Computed values

transition-state theory with Eckart tunneling on ωB97M-V//ωB97X-D3(BJ) run on homogeneous gas reaction SiH2I2 + H → SiHI2 + H2 (abstraction by H) finished: log10 of the per-collision reaction probability at 100 °C in the high-pressure limit = -3.2, log10 of the per-collision reaction probability at 200 °C in the high-pressure limit = -2.8, log10 of the per-collision reaction probability at 300 °C in the high-pressure limit = -2.6, log10 of the per-collision reaction probability at 400 °C in the high-pressure limit = -2.4
ωB97M-V/SMD//B3LYP-D4 with no outer waters run on [SeO(OH)2] in aqueous solution, singlet trigonal-pyramidal species finished: Wiberg bond index for Se–O(oxido) = 1.25, smallest WBI between Se and coordinated OH⁻ = 0.76, WBI_max(Se–OH) = 0.78
a mean-field microkinetic model on rev-vdW-DF2 (worse than guessing on published processes) run on thermal ALD of Ir on Ir(111) using sequential pulses of CpIr(cod), NH3 and H2, doses: 10 Pa for 2 s then 100 Pa for 10 s then 100 Pa for 10 s, with 5 s purges, cod: 1,5-cyclooctadiene (remark: this model missed its lab check; the model has no sink for the precursor's carbon, so any that stays limits growth; no growth of Ir, with solid C favoured; that may be false, as this functional puts deposition too far uphill) finished: net Ir growth per cycle at 300 °C = 0.079 atoms/nm²
r2SCAN+rVV10 run on bare Rh(111), surface Rh atom (bonded to 9 Rh, and to N of the adsorbate; 0.3 Å above the adsorbate-free surface's top heavy atom; one of 3 alike) beside intact adsorbed HfCp(NMe2)3, coverage 1.01 per nm² finished: minimum Rh–Rh bond length = 2.67 Å, largest bond length d(Rh–Rh) = 2.85 Å, Rh–N bond length to the adsorbate = 2.14 Å